Simulation summary

Pb replacing Cu at the Σ5 [001](310) symmetrical tilt boundary of fcc Cu, coverage of 1 Pb per 0.20 nm² of grain boundary, loaded in tension perpendicular to the boundary at 0 K without Poisson contraction, 40-site bicrystal supercell with a smallest lateral dimension of 3.6 Å and boundaries separated by 12 Å, strain referenced to the pristine bicrystal's length / r²SCAN (remark: not fully relaxed) / radius of the largest void, to the nearest nucleus (at 21% strain): 2.6 Å / largest lateral slip between neighbouring atoms (at 21% strain): 2.3 Å
Σ3 (111)[1-10] symmetric tilt grain boundary in fcc Rh, pulled along its normal at 0 K with the lateral lattice held, 12-site bicrystal 2.7 Å across at its narrowest with boundaries 13 Å apart, 450 eV cutoff, strain counted from the clean bicrystal's length / r²SCAN (remark: not fully relaxed) / radius of the largest void, to the nearest nucleus (at 15% strain): 2.5 Å / largest lateral slip between neighbouring atoms (at 15% strain): 0.1 Å
interstitial hydrogen impurity at the Σ9 (114)[1-10] symmetric tilt grain boundary in body-centred cubic molybdenum, coverage of 1 H per 0.21 nm² of grain boundary, loaded in tension perpendicular to the boundary at 0 K without Poisson contraction, 36-site bicrystal supercell with a smallest lateral dimension of 4.5 Å and boundaries separated by 14 Å, strain referenced to the pristine bicrystal's length / r²SCAN (remark: not fully relaxed) / radius of the largest void, to the nearest nucleus (at 15% strain): 2.7 Å / largest lateral slip between neighbouring atoms (at 15% strain): 0.6 Å